DFT results

- AsGaInP (space group Pmm2): DFT-PBEsol formation enthalpy -0.3 eV atom⁻¹
- Ti3AlC2 (space group P63/mmc): DFT-PBE (remark: doubtful: it includes the strain energy of another functional's geometry) formation enthalpy -0.8 eV atom⁻¹